1. MgHfN2 (magnesium hafnium nitride) (Fd-3m), no spin: HSE06 ΔEf -1.52 eV/atom
2. TaReIr2 (Pmm2): r2SCAN magnetization M 0.00 μ_B/atom
3. CsKHf4Sb4ON (P4/mmm): r2SCAN shear modulus of elasticity 28 GPa, tensile modulus 69 GPa
4. InCd4AgTe2Se4 (C2): r2SCAN+rVV10 magnetization M 0.00 μ_B/atom